C8H18Cl4Si2 [P-1]
functional: r2SCAN+rVV10
nearest neighbours (C–H): 1.09 Å
nearest neighbours (C–C): 1.53 Å
nearest neighbours (Si–C): 1.88 Å
nearest neighbours (Si–Cl): 2.07 Å

V2Co3B2 [Cmmm]
functional: r2SCAN
nearest neighbours (B–B): 1.74 Å
nearest neighbours (Co–B): 2.17 Å
nearest neighbours (V–B): 2.22 Å
nearest neighbours (Co–Co): 2.44 Å